Simulation summary

formula  symmetry  system  method  migration barrier [eV]
MgGeAs2  I-42d  Mg migration by the vacancy mechanism, charge: 2, path: the easiest  r2SCAN on a learned potential's paths  0.71